First-principles data

the aqueous reaction in which water, with the aid of NH<sub>3</sub>, breaks the Si-F bond on post-halogen-etch silicon (modeled as the cluster Si(SiH<sub>3</sub>)<sub>3</sub>-F) (3 further explicit waters, etchant at 1 mol/L, associative path) was studied in r2SCAN-D4/SMD//B3LYP-D4 (remark: this method missed its lab check), where its Gibbs energy barrier at 25 °C (largest rise from the reactants or any minimum reached first) equals 29.3 kJ/mol and its log10 of the Eyring rate per bond in s⁻¹ (25 °C, 1 mol/L of etchant) equals 7.7.
attack by HF<sub>2</sub>⁻(aq) on the SiON model cluster Si(NH<sub>2</sub>)<sub>2</sub>(OH)-OSiH<sub>3</sub> with rupture of the Si–O bond (3 further explicit waters, etchant at 1 mol/L, a second alternative to the lowest path found, associative path) was studied in PBE0-D3(BJ)/SMD//B3LYP-D4 (remark: this method missed its lab check), where its Gibbs energy barrier at 25 °C (largest rise from the reactants or any minimum reached first) equals 77.1 kJ/mol.